DFT results

crystal & symmetry & method & result \\
\hline
Cu1 Fe1 O5 P1 & Pnma & r²SCAN+U & E$_{f}$ -1.88 eV atom⁻¹ \\
Mg7NiO8 & Fm-3m & r2SCAN & theoretical density 4.00 g/cm^3; energy relative to competing phases 6 meV atom⁻¹; cohesive energy 5.21 eV atom⁻¹ \\
Sr$_{2}$BeO$_{3}$ (strontium beryllium oxide) & Cmce & r2SCAN & theoretical density 4.85 g/cm^3; energy relative to competing phases 15 meV atom⁻¹; cohesive energy 5.62 eV atom⁻¹ \\
BaAu$_{3}$Si$_{2}$ (barium gold silicide) & C2/m & r2SCAN & V/N 22.5 Å^3/atom \\